Calculated properties

| Formula | Space group | System | Functional | Remark | Result |
|---|---|---|---|---|---|
| orthorhombic Si2N2O | #36 | P-for-Si substitution (PSi), charge 0, spin 1/2, about C1 symmetry, nucleus: N with 1 P at 1.70 Å and 2 Si at 1.73 to 1.75 Å, 1.7 Å from the atom with the most spin | HSE06 hybrid DFT | this charge is never the stable one | l = 1 component of the spin population in the atom's PAW sphere 0.020 electrons |
| CH2CCH* → CH2* + CHC* step on the Si-terminated IrSi(011) surface, indexed with b < a < c | - | - | optB88-vdW//rev-vdW-DF2 | the same calculation in rev-vdW-DF2 missed its lab check | activation barrier relative to the adsorbed reactant 1.28 eV |
| amorphous HfO2 with 6.7 F per nm² | - | ligand transfer F* + Hacac → acac* + HF, which hands acac to a top Hf atom (originally bonded to 5 F and 1 O), 1.19 nm² cell | RPBE//r²SCAN+rVV10 | r2SCAN+rVV10 missed its lab check on barriers; a higher saddle may lie on the way; one patch of a glass that a learned potential made; the barrier may be largely the molecule's release from another site; the product has a lower form; the saddle may be that of another motion; the surface is metastable, as it has a lower form | highest overall barrier between any state and a later state, with the desorption step counted 0.89 eV |
| the reaction hfac* → CF2C(O)CHC(CF3)O* + F* on Cu(111) | - | hfac: hexafluoroacetylacetonate | harmonic transition-state theory on RPBE//rev-vdW-DF2 | - | log10 of the forward rate constant in s⁻¹ at 200 °C -1.2; log10 of the forward rate constant in s⁻¹ at 300 °C 1.2; log10 of the forward rate constant in s⁻¹ at 400 °C 2.9; common logarithm of the rate constant of the back reaction in s⁻¹ per site, at 300 °C and unit coverages 7.2 |